## HfTaCu intermetallic (#107)
AM05+SOC results
remark: doubtful: it includes the strain energy of another functional's geometry
formation energy per atom: 0.06 eV atom⁻¹